Crystal  Symmetry  Method  net spin moment [μB per atom]
AgZn2AlTe4  I-42m  r2SCAN+rVV10  0.00
RbAc$_5$P$_4$Te$_2$  P$\bar{3}$m1  r2SCAN  0.00
Ba2LuHfHO5  Cmcm  r2SCAN  0.00
TiGe  Pnma  PBEsol  0.00
Ba$_7$B$_{30}$  P4/mmm  r2SCAN+rVV10  0.00
WBS$_4$  P2$_1$  r2SCAN+rVV10  0.00
Cs$_2$La$_4$Y$_2$Ge$_5$Se$_7$  P1  r2SCAN  0.00
Li4Ra3Bi4  Immm  r2SCAN+rVV10  0.00
SrSi(BO$_3$)$_2$  Ibam  r2SCAN  0.00
Tl$_2$SrO$_2$  P6$_3$mc  rev-vdW-DF2  0.00
SrGeTeO$_6$  P312  r2SCAN  0.00
Ni2Fe3RhO8  C2/m  r2SCAN+U  0.07
LiCaAlN$_2$  P$\bar{1}$  r2SCAN  0.00
Ni$_3$GaB$_2$  C2/m  r2SCAN  0.00
Y$_3$HfZn$_{10}$  Immm  r2SCAN  0.00
BaSc$_7$Sb$_4$S$_4$  Pmmm  PBEsol  0.00
Re$_2$AlGe  P4mm  r2SCAN  0.00
CdZn$_3$(SeH)Se$_3$Cl  P2$_1$/m  HSE06+D3  0.00
ordered Ti$_3$In$_{0.5}$Ga$_{0.5}$  Pm$\bar{3}$  PBEsol  0.00
Cu$_2$ZnSiTe$_3$S  Cm  r2SCAN  0.00
NiTe3  Pnnm  r2SCAN+rVV10  0.00
Ca$_2$MgO$_3$  P$\bar{3}$m1  r2SCAN  0.00
ScZr2C2N  P-3m1  r2SCAN  0.00
NaVO3  Cmcm  r2SCAN+U+rVV10  0.00